Simulation summary

Formula & Symmetry & Case & Functional & Remark & Calculated band gap E$_{g}$ [eV] & experiment \\
\hline
Cd2SeTe & R3m & - & PBE & - & 0.2 & - \\
Si$_{2}$GeO$_{6}$ & C222, no. 21 & biaxially strained by +2% in the (001) plane & HSE06@PBE & - & 6.6 & - \\
thortveitite-type indium germanate & C2/m, no. 12 & - & PBE+D2 & - & 1.8 & band gap 4.43 eV \\
HfZrN2 & P-6m2 & -0.8% biaxial strain in the (0001) plane & PBE & - & 0.0 & - \\
SnSi$_{2}$Ge$_{3}$ & P3m1, no. 156 & under uniaxial strain of +0.8% in the [1$\bar{1}$00] direction & PBE+SOC & - & 0.0 & - \\
BiAsTe$_{2}$ & P3m1, no. 156 & - & HSE06 & doubtful: the step to a band edge, which was taken from another method's bands, may not hold here & 0.0 & - \\
Au3CuI4 & R-3m & - & PBE & - & 0.0 & - \\
AgIn2Sn2 & Fmm2 & at 2 GPa & PBEsol & - & 0.0 & - \\